PBEsol+DMFT run on cubic Cs2NbI6 in Fm-3m, (110) plane strained biaxially by +2.4% finished: largest lasting magnetic moment of any d shell in the paramagnetic regime = 1.001 μB, maximum instantaneous local moment of a d shell = 1.744 μB
PBEsol+DMFT run on trigonal FeAg3C6N6 in P-31m finished: largest lasting magnetic moment of any d shell in the paramagnetic regime = 0.875 μB, maximum instantaneous local moment of a d shell = 1.638 μB
PBEsol+DMFT run on orthorhombic VPd5 in Cmmm, (100) plane strained biaxially by -0.8% finished: largest lasting magnetic moment of any d shell in the paramagnetic regime = 1.117 μB, maximum instantaneous local moment of a d shell = 2.171 μB, quasiparticle mass enhancement factor m*/m_b = 1.695
PBEsol+DMFT run on orthorhombic MnGa2SbO8 in Cmmm, external pressure of 20 GPa finished: largest lasting magnetic moment of any d shell in the paramagnetic regime = 2.150 μB, maximum instantaneous local moment of a d shell = 2.576 μB